Computed values

With r²SCAN, we obtain for barium zinc oxysulfide (P3m1) a K/G of 2.59, a vl of 4.43 km/s, a transverse wave speed cT of 2.23 km/s, a vm of 2.51 km/s, a Debye temperature TD of 269 K and an amorphous limit of the lattice thermal conductivity of 0.64 W/(m K).
With r²SCAN, we obtain for NbFeIrPt (I-4m2) (remark: metallic, and in good metals electrons carry most of the heat) a K/G of 2.14, a vl of 5.22 km/s, a transverse wave speed cT of 2.80 km/s, a vm of 3.12 km/s, a Debye temperature TD of 379 K and an amorphous limit of the lattice thermal conductivity of 1.0 W/(m K).
With r²SCAN, we obtain for BaCaFeN2 (C2/m) a K/G of 2.28, a vl of 4.54 km/s, a transverse wave speed cT of 2.39 km/s, a vm of 2.67 km/s, a Debye temperature TD of 295 K and an amorphous limit of the lattice thermal conductivity of 0.71 W/(m K).
Calculations on Sr2(Se2O5)(SeO3) (P-1) with r²SCAN yield a K/G of 2.00, a vl of 3.58 km/s, a transverse wave speed cT of 1.96 km/s, a vm of 2.18 km/s, a Debye temperature TD of 253 K and an amorphous limit of the lattice thermal conductivity of 0.63 W/(m K).
With r²SCAN, we obtain for La3RuZn (P-1) (remark: metallic, and in good metals electrons carry most of the heat) a K/G of 2.57, a vl of 2.83 km/s, a transverse wave speed cT of 1.43 km/s, a vm of 1.60 km/s, a Debye temperature TD of 157 K and an amorphous limit of the lattice thermal conductivity of 0.34 W/(m K).
Calculations on BaCaRu2O8 (R-3) with r²SCAN yield a K/G of 2.42, a vl of 4.04 km/s, a transverse wave speed cT of 2.09 km/s, a vm of 2.33 km/s, a Debye temperature TD of 279 K and an amorphous limit of the lattice thermal conductivity of 0.74 W/(m K).
With r2SCAN+rVV10, we obtain for Cu2Se3O6 (P-1) a K/G of 2.17, a vl of 3.10 km/s, a transverse wave speed cT of 1.65 km/s, a vm of 1.85 km/s, a Debye temperature TD of 222 K and an amorphous limit of the lattice thermal conductivity of 0.58 W/(m K).
With r2SCAN+rVV10, we obtain for CuAuIn2Te4 (I-42m) a K/G of 2.85, a vl of 3.39 km/s, a transverse wave speed cT of 1.66 km/s, a vm of 1.86 km/s, a Debye temperature TD of 176 K and an amorphous limit of the lattice thermal conductivity of 0.38 W/(m K).
With r2SCAN+U, we obtain for MgMn4Ta4Nb4O24 (P1) a K/G of 2.29, a vl of 5.84 km/s, a transverse wave speed cT of 3.07 km/s, a vm of 3.43 km/s, a Debye temperature TD of 448 K and an amorphous limit of the lattice thermal conductivity of 1.3 W/(m K).
Calculations on Er6NiI10 (P-1) with r2SCAN+rVV10 yield a K/G of 1.43, a vl of 2.65 km/s, a transverse wave speed cT of 1.59 km/s, a vm of 1.76 km/s, a Debye temperature TD of 160 K and an amorphous limit of the lattice thermal conductivity of 0.30 W/(m K).
With r²SCAN, we obtain for MgZn2Al3 (Immm) (remark: metallic, and in good metals electrons carry most of the heat) a K/G of 2.42, a vl of 5.44 km/s, a transverse wave speed cT of 2.81 km/s, a vm of 3.15 km/s, a Debye temperature TD of 363 K and an amorphous limit of the lattice thermal conductivity of 0.93 W/(m K).
Calculations on Y6NS5 (C2/m) with r²SCAN (remark: metallic, and in good metals electrons carry most of the heat) yield a K/G of 1.61, a vl of 6.15 km/s, a transverse wave speed cT of 3.59 km/s, a vm of 3.98 km/s, a Debye temperature TD of 436 K and an amorphous limit of the lattice thermal conductivity of 1.0 W/(m K).
With r2SCAN+rVV10, we obtain for C4H12Cu2F4N2O4 (C2/c) a K/G of 2.06, a vl of 3.84 km/s, a transverse wave speed cT of 2.08 km/s, a vm of 2.32 km/s, a Debye temperature TD of 334 K and an amorphous limit of the lattice thermal conductivity of 1.0 W/(m K).
With r²SCAN, we obtain for barium hexafluoroplumbate (R-3) a K/G of 1.78, a vl of 3.43 km/s, a transverse wave speed cT of 1.94 km/s, a vm of 2.16 km/s, a Debye temperature TD of 260 K and an amorphous limit of the lattice thermal conductivity of 0.67 W/(m K).
Calculations on ScRh4CuGa2 (P4/mmm) with r²SCAN (remark: metallic, and in good metals electrons carry most of the heat) yield a K/G of 2.32, a vl of 5.61 km/s, a transverse wave speed cT of 2.94 km/s, a vm of 3.28 km/s, a Debye temperature TD of 407 K and an amorphous limit of the lattice thermal conductivity of 1.1 W/(m K).
With r2SCAN+U, we obtain for Sr2CoPdO5 (Cmc21) a K/G of 1.67, a vl of 4.88 km/s, a transverse wave speed cT of 2.81 km/s, a vm of 3.12 km/s, a Debye temperature TD of 396 K and an amorphous limit of the lattice thermal conductivity of 1.1 W/(m K).